Simulation summary

[OFR2] CaAu [Cmcm], neutral calcium vacancy (V_Ca), 24-atom supercell: density of states within about 0.4 eV of the Fermi level = 0.481 states/eV per atom
[DFT (LDA)] CoNiW₂P₄ [P3̄m1], neutral tungsten vacancy (V_W), 32-atom supercell: density of states within about 0.4 eV of the Fermi level = 0.364 states/eV per atom
[r2SCAN+rVV10] Ir₅In₂Sn₅ [I4mm], germanium at the indium position (Ge_In), 1 of 6 replaced (remark: doubtful: the average over energy may be far from the value at the Fermi level itself, and can even change the other way): density of states within about 0.4 eV of the Fermi level = 0.376 states/eV per atom
[HISS] HfNb₄C₃ [P6₃/mmc], zirconium at the hafnium position (Zr_Hf), x_Zr = 16.7%: density of states within about 0.4 eV of the Fermi level = 0.351 states/eV per atom
[DFT-PBEsol] MoNi₆Al [P4/mmm], neutral molybdenum on the aluminum site (Mo_Al), 32-atom supercell: density of states within about 0.4 eV of the Fermi level = 0.980 states/eV per atom
[mBEEF] MgRh₂Pt [P4/mmm], calcium at the magnesium position (Ca_Mg), 1 of 8 replaced: density of states within about 0.4 eV of the Fermi level = 0.747 states/eV per atom
[DFT-PBEsol] Sr₁₀Bi₄O₃ [I4/mmm], neutral strontium vacancy (V_Sr) (site 2 of 4), 34-atom supercell (remark: doubtful): density of states within about 0.4 eV of the Fermi level = 0.332 states/eV per atom
[hybrid DFT (HSE06)] Mn₂Ge [P6₃/mmc]: density of states within about 0.4 eV of the Fermi level = 0.562 states/eV per atom, spin polarisation near the Fermi level = -50.71 %, largest spin moment on one atom = 4.251 μB
[DFT-PBEsol] UCoAl [P6̄2m], gallium at the aluminum position (Ga_Al), 1 of 9 replaced: density of states within about 0.4 eV of the Fermi level = 1.574 states/eV per atom, spin polarisation near the Fermi level = 36.58 %, net spin moment of the cell = 8.955 μB, largest spin moment on one atom = 0.994 μB
[PBEsol+D3(BJ)] Ga2Al [P4/mmm], neutral Ga vacancy, 54-atom cell: density of states within about 0.4 eV of the Fermi level = 0.400 states/eV per atom
[r2SCAN+SOC] Ti3VGeSi7 [P2], neutral Ti vacancy (next to 2 Ge, 8 Si and 4 Ti), 36-atom cell: density of states within about 0.4 eV of the Fermi level = 0.392 states/eV per atom
[EV93] ScNiGa₅ [P4/mmm], neutral gallium on the nickel site (Ga_Ni), 28-atom supercell: density of states within about 0.4 eV of the Fermi level = 0.359 states/eV per atom
[r2SCAN-L] Nb3Te [Pm-3n], In substituting for Nb, 1 in 24: density of states within about 0.4 eV of the Fermi level = 0.610 states/eV per atom
[HISS] LaScGa₂ [P4/mmm]: density of states within about 0.4 eV of the Fermi level = 0.441 states/eV per atom, shear modulus (Hill average) = 39.60 GPa, Young's modulus (Hill average) = 99.86 GPa, elastic constant C11 = 90.54 GPa, elastic constant C12 = 63.42 GPa, elastic constant C13 = 48.73 GPa
[r2SCAN+D3(BJ)] TaSnS2Se2 [P-3m1], Br substituting for S, 1 in 8: density of states within about 0.4 eV of the Fermi level = 0.404 states/eV per atom
[rev-vdW-DF2] Ga2S2Te, sheet: density of states within about 0.4 eV of the Fermi level = 0.275 states/eV per atom
[r2SCAN+SOC] SrCaLa₂In₄ [R3̄m]: density of states within about 0.4 eV of the Fermi level = 0.615 states/eV per atom
[hybrid DFT (HSE06)] Pt₃In₇ [Im3̄m], bismuth at the indium position (Bi_In) (4-fold site), 1 of 28 replaced: density of states within about 0.4 eV of the Fermi level = 0.206 states/eV per atom
[DFT (r2SCAN)] MgAu₅Al [P4/mmm]: density of states within about 0.4 eV of the Fermi level = 0.268 states/eV per atom
[DFT-PBEsol] La5As4S [Fmmm]: density of states within about 0.4 eV of the Fermi level = 0.251 states/eV per atom
[DFT-PBEsol] RhNi [I4₁/amd], neutral hydrogen interstitial (Hᵢ), 36-atom supercell: density of states within about 0.4 eV of the Fermi level = 1.575 states/eV per atom
[HISS] Ba₂Au₃Sn₄Ge [P4̄m2]: density of states within about 0.4 eV of the Fermi level = 0.312 states/eV per atom
[DFT-PBEsol] Mg₁₄NbBi [P6̄m2], neutral magnesium vacancy (V_Mg) (next to 12 Mg), 48-atom supercell: density of states within about 0.4 eV of the Fermi level = 0.492 states/eV per atom
[DFT (r2SCAN)] Pt₄TiPd₃Si₂Ge₂ [I4mm]: density of states within about 0.4 eV of the Fermi level = 0.429 states/eV per atom, energy of mixing from Pt2Pd2SiGe and Pt2Ti2SiGe in the P4mm structure = 48.06 meV/atom